1. Si(100)-(2×1), with one Cl on each dimer atom, C atom (in C4H11O3P; bonded to 2 H, C and P) of reacted BuPO3H2 (bonded to the surface, from which Cl came loose), coverage 0.42 per nm²: r²SCAN on r²SCAN+rVV10 geometries (remark: other products may be lower) Bader charge of C (ground state) -0.67 e, Bader charge of C (with the core hole, counting its charge) -1.41 e, adsorbate's gain of Bader electrons with the core hole (which overstates the charge transfer) 0.14
2. hexagonal Hf (P6_3/mmc), diffusion of interstitial C, highest-energy TS for 3D migration, C neighbors: 5 Hf: r²SCAN Bader charge of C -1.98 e, Bader volume of C 14.3 Å³
3. hydroxylated anatase TiO2(001), with 4.7 terminal OH per nm², C atom (bonded to 2 H and 2 C; one of 2 alike) of intact adsorbed BuNH2, coverage 0.78 per nm²: r²SCAN on r²SCAN+rVV10 geometries (remark: the real surface's full reconstruction is left out; at best metastable, as a reacted form is lower) Bader charge of C (ground state) 0.07 e, Bader charge of C (with the core hole, counting its charge) -1.08 e, adsorbate's gain of Bader electrons with the core hole (which overstates the charge transfer) 0.08, range of the initial-state C 1s shifts over the like atoms (highest less lowest) 0.15 eV
4. 4H-SiC, B replacing Si paired with Cl replacing C, polytype 4H, defect charge +2, positions: Si (4-fold C coordination, 1.88-1.89 Å) and C (4-fold Si coordination, 1.88-1.90 Å): r²SCAN Bader charge of C (mean over 3 atoms 2.1 Å from the defect's centre) -2.60 e, Bader charge of Si (mean over 3 atoms 2.9 Å from the defect's centre) 2.72 e, Bader charge of Si (mean over 5 atoms 3.1 Å from the defect's centre) 2.71 e, Bader charge of C (mean over 4 atoms 3.3 Å from the defect's centre) -2.72 e, Bader charge of Si (mean over 3 atoms 3.7 Å from the defect's centre) 2.73 e, Bader charge of C (one atom 4.2 Å from the defect's centre) -2.73 e